Simulation summary

When an isolated pair of neutral Li and Ta atoms (lowest electronic state found, relative to the separate atoms) is calculated with scalar-relativistic CCSD(T) (remark: not checked against measurements), the two-body interaction energy at 0.125 Å separation is 9206.2 eV, the two-body interaction energy at 0.15 Å separation is 6572.5 eV, the two-body interaction energy at 0.2 Å separation is 3632.4 eV, the two-body interaction energy at 0.25 Å separation is 2196.1 eV, the two-body interaction energy at 0.3 Å separation is 1428.4 eV and the two-body interaction energy at 0.35 Å separation is 976.0 eV.

When the third transition state in the aqueous cleavage of the Hf-O bond of Hf(OH)3-OSi(OH)3 (a cluster model of a silicate of Hf) by HF (3 further explicit waters, etchant at 1 mol/L, a path on which the metal first binds the new group; at this point: Hf-O breaks) is calculated with ωB97M-V/SMD//B3LYP-D4, the Wiberg bond index of the Hf–O bond to the leaving group is 0.05, the net atomic charge of the hafnium centre from intrinsic atomic orbitals is 1.86 e and the intrinsic atomic orbital (IAO) charge of the departing oxygen is -0.92 e.

When a complex of Cu at the Zn position and Li in an interstitial position in zincite (zinc oxide) (lowest formation energy configuration for each q) is calculated with HSE06 (remark: not checked against measurements), the change in defect formation energy at -1.5% volumetric strain under hydrostatic deformation, charge state 0 is 114 meV, the change in defect formation energy at +1.5% volumetric strain under hydrostatic deformation, charge state 0 is -116 meV, the change in defect formation energy at -2% biaxial strain in the (001) plane for charge state 0 is 74 meV, the change in defect formation energy at +2% biaxial strain in the (001) plane for charge state 0 is -132 meV, the E_form(ε = -1%) − E_form(ε = 0), uniaxial σ ∥ [100], q = 0, lowest-energy orientation is 3 meV and the E_form(ε = +1%) − E_form(ε = 0), uniaxial σ ∥ [100], q = 0, lowest-energy orientation is -20 meV.

We ran ωB97M-V//ωB97X-D3(BJ) on MoBr4 + SiH3 → MoBr3 + SiH3Br (abstraction, gas phase) and found that its Eckart transmission coefficient for the highest-energy transition state at 100 °C is 1, its Eckart transmission coefficient for the highest-energy transition state at 200 °C is 1, its Eckart transmission coefficient for the highest-energy transition state at 300 °C is 1 and its Eckart transmission coefficient for the highest-energy transition state at 400 °C is 1.

When the gas-phase reaction Al(CH3CH(CH2)CH3)2Br → Al(CH3CH(CH2)CH3)Br + CH3CH(CH2)CH3 is calculated with r2SCAN-D4//PBE0-D3(BJ) (remark: not checked against measurements), the enthalpy of reaction at 298 K is 296.7 kJ/mol.

We ran r2SCAN+rVV10 on the reaction RuCpEt(CO)2 → Ru(C5H5)Et(CO)* + CO (RuCpEt(CO)2 = dicarbonyl(cyclopentadienyl)(ethyl)ruthenium) on amorphous Al2O3 with 7.2×10¹⁴ OH/cm² (simulation cell cross-section 1.11 nm²) (remark: this method missed its lab check on barriers; includes a surface proton's move; one patch of a glass that a learned potential made; the slab has a lower form) and found that its transition-state energy relative to the adsorbed state is 2.21 eV.

When the reaction PH3(g) + H* → PH2* + H2(g) (exchange with a surface group; the two bonds swap partners) at a surface Si atom at a step's edge on Si(001)-(2×1):H with non-rebonded SB steps (periodic surface cell, 4.73 nm²) is calculated with rev-vdW-DF2//r2SCAN+rVV10 (remark: not checked against measurements), the adsorption energy before reaction, E(adsorbed) − E(separated) is -0.22 eV, the overall reaction energy, from separated reactants to separated products is -0.12 eV, the E_rxn with the gaseous product still adsorbed, relative to the separated reactants is -0.15 eV and the energy required to desorb the gaseous product is 0.03 eV.

When an O atom (bonded to 4 Zn; 3.16 Å from the defect) at an O vacancy holding one H (charge +1; as H on metal; the missing O was bonded to 1 Ga and 3 Zn; nearest metals Ga at 1.8 Å, Zn at 1.9 Å, Zn at 2.4 Å, Zn at 3.0 Å and Zn at 3.2 Å) in amorphous Ga-Zn-O with Ga:Zn = 1:2 is calculated with r2SCAN (remark: such values missed their lab check; a learned potential made the glass), the C_Q (e²qQ/h) of ¹⁷O is 2.08 MHz and the quadrupolar asymmetry parameter η_Q is 0.35.

We ran transition-state theory on ωB97M-V//r2SCAN+rVV10 on the reaction [C4H9S]* + HfCp(NMe2)3 → NMe2* + [C4H9S]Hf(C5H5)(NMe2)2 (HfCp(NMe2)3 = (cyclopentadienyl)tris(dimethylamido)hafnium) at a full inhibitor layer of butanethiol (bound by BuSH + OH* → C4H9S* + H2O; 3.3 per nm²), less one molecule per cell, on amorphous HfO2 with 6.7 OH per nm² (1.19 nm² cell, gas at 10 Pa) (remark: not checked against measurements; from a constrained structure, not a true saddle; in the adsorbed product the ligand only bridges to the surface; one patch of a glass that a learned potential made; the constraint may raise the top; the products lie above the transition state; the separated products may be too high; with estimated vibrations) and found that its log10 of the net rate per site in s⁻¹ at 150 °C, for this reaction in the absence of competing ones is -10.4, its log10 of the net rate per site in s⁻¹ at 250 °C, for this reaction in the absence of competing ones is -10.9 and its log10 of the net rate per site in s⁻¹ at 350 °C, for this reaction in the absence of competing ones is -8.7.

We ran r2SCAN+rVV10 on the tetragonal P42/nmc phase of HfO2 with La (6.25% of cation sites) and Sc (6.25% of cation sites), charge-balanced by vacancies on 3.12% of the O sublattice (zero pressure, one Hf28La2Sc2O62 SQS) (remark: not checked against measurements; the tetragonal cell is distorted, and is tetragonal only on average) and found that its calculated energy band gap (counting any defect levels) is 4.7 eV.

When a regular Si–O bond near the a-SiO2/a-InGaZnO4 interface (model 2) (2.1 Å into the amorphous SiO2 from interface 1, total charge 0, reaction: Si-O + a free H atom → Si• + H-O) is calculated with LC-ωPBE (remark: one path at one site in one model; an end point may not be fully relaxed; the path dips below its start; not checked against measurements), the energy of the initial state relative to the neutral site alone and a free H atom is 0.13 eV.

We ran r2SCAN on a Zn atom (bonded to 4 O at 1.90 to 2.09 Å) in a-InGaZnO4 (low density, 5.53 g/cc) (defect-free quenched configuration #8) (remark: such values missed their lab check; a learned potential made the glass) and found that its ⁶⁷Zn quadrupole coupling constant (C_Q) is 35.5 MHz and its quadrupolar asymmetry parameter η_Q is 0.15.

When Cl substituting for Cu at the coincidence interface of Al-terminated θ-CuAl2(001) with O-terminated α-quartz SiO2(0001) (most stable solute position, Γ = 1/1.08 atoms/nm², 3:5 interface supercell, twisted by 15°, SiO2 lattice strained 3.5% and -0.4%) is calculated with r2SCAN (remark: an idealized interface, with no sites tried inside the SiO2; the partner has distorted; a lower structure may exist), the minimum Cl-Al distance from the solute is 2.27 Å, the minimum Cl-O distance from the solute is 2.82 Å, the Bader partial charge of the Cl impurity atom is -0.94 e and the Cl solute Voronoi volume is 20.6 Å3.

When the reaction Ni(EtCp)2* → Ni(cyclo[C(CHCH3)CHCHCHCH])(EtCp)* + H* on Al/Ni-terminated NiAl(110) precovered with 12.2 Al per nm² (cell cross-section 1.64 nm^2) is calculated with RPBE//rev-vdW-DF2, the E_TS − E_IS, with the adsorbed reactant as initial state is 1.25 eV and the saddle-point energy with respect to the gaseous reactant is 1.15 eV.

We ran r2SCAN on an O atom (bonded to 4 In; 3.16 Å from the defect) at interstitial H (charge +1; as a hydroxyl; nearest metals In at 2.5 Å, In at 2.6 Å, In at 2.7 Å, In at 2.9 Å and In at 3.0 Å) in amorphous In-Zn-O with In:Zn = 5:1 (remark: not checked against measurements; a learned potential made the glass; without the cell's charged background, about 0.2 eV higher per unit of positive charge; with the core hole its sign may differ) and found that its initial-state ΔBE(O 1s) vs. the O mean in the defect-free film is 0.08 eV and its initial-state O 1s core-level binding energy shift relative to the same atom in the defect-free structure is 0.13 eV.

When the reaction Hf(N(CH3)2)(NH3)* → Hf(N(CH3)2)* + NH3* on Hf/N-terminated HfN(100) is calculated with rev-vdW-DF2 (remark: the program warned about an electronic state), the d_TS(Hf-N), breaking bond is 2.73 Å, the imaginary frequency of the transition state (magnitude, rigid slab) is 157 cm^-1, the transition-state net Bader charge of the adsorbate is 0.01 e and the ΔE_ZPE‡ for the forward reaction is -0.01 eV.

When layered perovskite Sr3Ti2O7 (Ruddlesden-Popper) with 1 La in place of Sr and 1 Sc in place of Ti for every 2 formula units (most stable configuration found, fully relaxed cell, P1 symmetry) is calculated with PBEsol (remark: not checked against measurements), the minimum Γ-point optical phonon wavenumber (24-atom cell, without LO/TO splitting) is 53 cm^-1 and the maximum zone-center optical frequency ω_max for the 24-atom cell excluding LO-TO splitting is 810 cm^-1.

When Sn vacancy in freestanding monolayer 1T-SnS2 is calculated with dielectric-dependent range-separated hybrid r2SCAN (remark: a further charge may be stable; a charge is only barely stable), the ground-state charge for electron chemical potential at midgap is 0.00 e, the maximum stable defect charge q_max is 2 e and the most negative thermodynamically stable charge is -2 e.

We ran PBE0-D3(BJ)//ωB97X-D3(BJ) on gaseous Mo(OEt) (name: ethoxomolybdenum) (remark: not checked against measurements) and found that its vertical ionization potential is 7.28 eV, its adiabatic ionization energy is 7.05 eV, its vertical electron affinity is 0.45 eV, its EA_adiab is 0.51 eV and its VDE of the anion is 0.52 eV.

When gaseous NHSiMe3 (name: trimethylsilylaminyl radical) is calculated with r2SCAN-D4//ωB97X-D3(BJ) (remark: not checked against measurements), the vertical ionization potential is 9.25 eV, the adiabatic IP (cation undergoes rearrangement) is 5.78 eV, the vertical electron affinity is 1.20 eV and the VDE of the anion is 1.99 eV.

We ran DD-RSH-CAM on B in an interstitial position in 3C-silicon carbide (remark: a lower state may be missing; a charge may not be stable; this method missed its lab check) and found that its ε(3+/2+) − E_v is 1.53 eV, its E_c − ε(3+/2+) is 0.91 eV, its ε(2+/+) − E_v is 1.72 eV and its E_c − ε(2+/+) is 0.72 eV.

When a single Mo adatom on 1.5% biaxially tensile-strained Cu(110) is calculated with transition-state theory on PBEsol with r2SCAN+rVV10's prefactor (remark: not checked against measurements; the adatom is metastable, as it's lower once it enters or rearranges the surface), the hopping rate per path in the second easiest direction at 25 °C is 7.3e-16 s⁻¹, the hopping rate per path in the second easiest direction at 100 °C is 2.6e-10 s⁻¹, the hopping rate per path in the second easiest direction at 250 °C is 0.00056 s⁻¹ and the hopping rate per path in the second easiest direction at 400 °C is 1.8 s⁻¹.

We ran scalar-relativistic r2SCAN on an isolated pair of neutral Li and Tc atoms (lowest electronic state found, relative to the separate atoms) (remark: not checked against measurements) and found that its two-body interaction energy at 0.1 Å separation is 8805.9 eV, its two-body interaction energy at 0.125 Å separation is 6073.4 eV, its two-body interaction energy at 0.15 Å separation is 4393.6 eV, its two-body interaction energy at 0.2 Å separation is 2567.2 eV, its two-body interaction energy at 0.25 Å separation is 1667.7 eV and its two-body interaction energy at 0.3 Å separation is 1142.8 eV.

When titanium disilicide (TiSi2) in Fddd (C54, lattice parameters b < a < c, pure shear stress on (011) in the [01-1] direction) is calculated with PBEsol (remark: the same calculation in r2SCAN missed its lab check; in r2SCAN an instability sets in before the peak), the ideal shear strength (ISS) taken as the first peak in true stress is 22.5 GPa.